{"compound": "tetragonal CdSiBi2", "space_group": "I-42d", "system": "-1% axial strain in the [100] direction", "method": "DFT-PBEsol", "volume [Å3/atom]": 32.9}
{"compound": "orthorhombic TaRh2B4", "space_group": "Immm", "system": "+1.5% axial strain in the [001] direction", "method": "r2SCAN+D3(BJ)+SOC", "volume [Å3/atom]": 9.4}
{"compound": "rhombohedral TlSnF3", "space_group": "R-3", "method": "r2SCAN+rVV10", "volume [Å3/atom]": 19.6}
{"compound": "tetragonal BaInN", "space_group": "P4/nmm", "method": "PET-MAD-S 1.6 (machine-learned potential)", "volume [Å3/atom]": 23.9}